We ran r²SCAN on RbIrS2 (space group R3m) and found that its formation enthalpy is -0.8 eV atom⁻¹.